When CaYCu2Ge2 (P-3m1) is calculated with DFT-PBEsol, the V/N is 19.0 Å³ per atom.